Calculated properties

crystal & space group & functional & density of states within about 0.4 eV of the Fermi level [states/eV per atom] & spin polarisation near the Fermi level [%] & largest spin moment on one atom [μB] & experiment \\
\hline
orthorhombic uranium diarsenide (UAs2) & Pnma & HSE06 & 0.125 & 36.75 & 1.896 & UAs2 (P4/nmm): ordered moment = 1.61 μB (for U, neutron diffraction) \\